Calculations on orthorhombic gadolinium cobalt nickel boride (Gd3Co7Ni2B6) (Cmmm) with r²SCAN yield a bulk modulus K of 202 GPa.

Experimentally, ZrO2 (Pnma) has a bulk modulus of 332 GPa (cotunnite). With r2SCAN+rVV10, we obtain for orthorhombic zirconium oxide (ZrO2) (Pnma) a bulk modulus K of 173 GPa.

Experimentally, MgH2 (PbO2 type) has a bulk modulus of 44 GPa. Calculations on tetragonal magnesium dihydride (MgH2) (I4_1/amd) with r²SCAN yield a bulk modulus K of 46 GPa.

With r2SCAN+rVV10, we obtain for rhombohedral lead(IV) fluoride (PbF4) (R-3c) a bulk modulus K of 23 GPa.